First-principles data

1. Al1 Ti2 W1 (P4/mmm): DFT (PBEsol) average DOS within approximately ±0.2 eV of the Fermi level 0.604 states/eV per atom, Fermi velocity averaged over the Fermi surface 3.883 10⁵ m/s, Hill shear modulus 79.56 GPa, polycrystalline Young's modulus (Hill) 203.5 GPa, C11 254.4 GPa, C12 115.9 GPa
2. Mo2IrNiCu2Al2 (P-4m2): HSE06 hybrid DFT average DOS within approximately ±0.2 eV of the Fermi level 0.653 states/eV per atom